Within r²SCAN+U, MnO(PO4) in C2/c is found to have a bulk over shear modulus of 1.56, a longitudinal sound speed of 6.71 km/s, a transverse sound speed of 3.94 km/s, a mean sound speed of 4.37 km/s, a Debye temperature of 585 K and a minimum lattice thermal conductivity of 1.6 W/(m K).

C2H6KN4O4P in Fdd2 was studied in r²SCAN+rVV10, where its bulk over shear modulus equals 2.20, its longitudinal sound speed equals 5.00 km/s, its transverse sound speed equals 2.66 km/s, its mean sound speed equals 2.97 km/s, its Debye temperature equals 414 K and its minimum lattice thermal conductivity equals 1.3 W/(m K).

Within r2SCAN meta-GGA, ordered ZrSb0.25As0.5P0.25 in P-6m2 (remark: metallic, and in good metals electrons carry most of the heat) is found to have a bulk over shear modulus of 1.78, a longitudinal sound speed of 5.70 km/s, a transverse sound speed of 3.23 km/s, a mean sound speed of 3.60 km/s, a Debye temperature of 388 K and a minimum lattice thermal conductivity of 0.89 W/(m K).

ordered SrIr2Sn0.5Ge1.5 in P-4m2 was studied in r2SCAN meta-GGA (remark: metallic, and in good metals electrons carry most of the heat), where its bulk over shear modulus equals 2.81, its longitudinal sound speed equals 4.23 km/s, its transverse sound speed equals 2.08 km/s, its mean sound speed equals 2.33 km/s, its Debye temperature equals 258 K and its minimum lattice thermal conductivity equals 0.64 W/(m K).

Zr2Ag3Al2 in Cmmm was studied in r2SCAN meta-GGA (remark: metallic, and in good metals electrons carry most of the heat), where its bulk over shear modulus equals 2.48, its longitudinal sound speed equals 4.70 km/s, its transverse sound speed equals 2.41 km/s, its mean sound speed equals 2.70 km/s, its Debye temperature equals 304 K and its minimum lattice thermal conductivity equals 0.76 W/(m K).

Within r2SCAN meta-GGA, Na2BaSi4 in Ima2 is found to have a bulk over shear modulus of 1.74, a longitudinal sound speed of 4.35 km/s, a transverse sound speed of 2.48 km/s, a mean sound speed of 2.75 km/s, a Debye temperature of 276 K and a minimum lattice thermal conductivity of 0.59 W/(m K).

Within r²SCAN+rVV10, La2CuBi4 in P-4m2 (remark: metallic, and in good metals electrons carry most of the heat) is found to have a bulk over shear modulus of 1.87, a longitudinal sound speed of 3.32 km/s, a transverse sound speed of 1.85 km/s, a mean sound speed of 2.06 km/s, a Debye temperature of 199 K and a minimum lattice thermal conductivity of 0.41 W/(m K).

Sc4PtAgAu2 in R-3m was studied in r2SCAN meta-GGA (remark: metallic, and in good metals electrons carry most of the heat), where its bulk over shear modulus equals 3.03, its longitudinal sound speed equals 4.16 km/s, its transverse sound speed equals 1.99 km/s, its mean sound speed equals 2.24 km/s, its Debye temperature equals 249 K and its minimum lattice thermal conductivity equals 0.63 W/(m K).

CaMg14MnO16 in P4/mmm was studied in r²SCAN+U, where its bulk over shear modulus equals 1.32, its longitudinal sound speed equals 9.37 km/s, its transverse sound speed equals 5.75 km/s, its mean sound speed equals 6.35 km/s, its Debye temperature equals 885 K and its minimum lattice thermal conductivity equals 2.5 W/(m K).

La2CoIn8 in P4/mmm was studied in r2SCAN meta-GGA (remark: metallic, and in good metals electrons carry most of the heat), where its bulk over shear modulus equals 1.69, its longitudinal sound speed equals 3.72 km/s, its transverse sound speed equals 2.14 km/s, its mean sound speed equals 2.38 km/s, its Debye temperature equals 242 K and its minimum lattice thermal conductivity equals 0.52 W/(m K).

CaRhPdAl5 in Imm2 was studied in r2SCAN meta-GGA (remark: metallic, and in good metals electrons carry most of the heat), where its bulk over shear modulus equals 2.52, its longitudinal sound speed equals 5.50 km/s, its transverse sound speed equals 2.80 km/s, its mean sound speed equals 3.14 km/s, its Debye temperature equals 357 K and its minimum lattice thermal conductivity equals 0.90 W/(m K).

CsTm(SeO3)Cl2 in P2_1/c was studied in r2SCAN meta-GGA, where its bulk over shear modulus equals 2.00, its longitudinal sound speed equals 3.30 km/s, its transverse sound speed equals 1.81 km/s, its mean sound speed equals 2.01 km/s, its Debye temperature equals 206 K and its minimum lattice thermal conductivity equals 0.45 W/(m K).